Computed values

Calculations on Hf5CrN6 (C2/m) with r²SCAN+rVV10 (remark: not the ground state) yield a net magnetization of 0.2 μB/atom. With r2SCAN, we obtain for Pb3Se4 (Pbam) a cell volume per atom of 31 Å³/atom.